DFT results

With DFT-PBEsol, we obtain for YRh2 [Fd-3m] a phonon-limited resistivity at 300 K along the best direction of 24.61 μΩ cm, a ratio of the highest to the lowest resistivity by direction of 1.00, a phonon-limited resistivity at 77 K by Ziman's formula of 4.12 μΩ cm, a rise of the phonon-limited resistivity with temperature at 300 K of 0.36 % per K, a Drude lifetime of the electrons at 300 K of 15.4 fs and a plasma energy in PBEsol of 3.59 eV. Calculations on hexagonal LaCl (lanthanum monochloride) [P63/mmc, hexagonal] with DFT-PBEsol yield a phonon-limited resistivity at 300 K along the best direction of 11.69 μΩ cm, a ratio of the highest to the lowest resistivity by direction of 18.87 and a resistivity at 300 K of a square wire 8 nm wide of 20.2 μΩ cm. With DFT (r2SCAN), we obtain for trigonal Ti2NH2 [P-3m1, trigonal] a phonon-limited resistivity at 300 K along the best direction of 12.97 μΩ cm, a ratio of the highest to the lowest resistivity by direction of 1.14, a phonon-limited resistivity at 77 K by Ziman's formula in r2SCAN of 0.76 μΩ cm, a rise of the phonon-limited resistivity with temperature at 300 K in r2SCAN of 0.471 % per K, a Drude lifetime of the electrons at 300 K in r2SCAN of 10.8 fs and a plasma energy in r2SCAN of 5.79 eV. Calculations on orthorhombic Al2Sr3Si2 [Immm, orthorhombic] with DFT (r2SCAN) yield a phonon-limited resistivity at 300 K along the best direction of 32.46 μΩ cm.